3R-stacked bilayer MoSe2 (AbA BcB), stacking sequence read from the bottom up, capital letters denote anions / r²SCAN+rVV10 (remark: not checked against measurements) / valence band splitting at the K point (top two bands): 52 meV / avg. ESP at upper-layer atoms minus avg. ESP at lower-layer atoms: -46.4 mV / bottom-to-top interlayer electron transfer Δn: 1.47 ×10¹² cm⁻²
3R-stacked bilayer WSe2 (AbA BcB), in-plane lattice strained +1% along both axes, site letters run upward, cations lowercase and anions uppercase / rev-vdW-DF2 with spin-orbit coupling (remark: not checked against measurements) / valence band splitting at the K point (top two bands): 66 meV / avg. ESP at upper-layer atoms minus avg. ESP at lower-layer atoms: -54.8 mV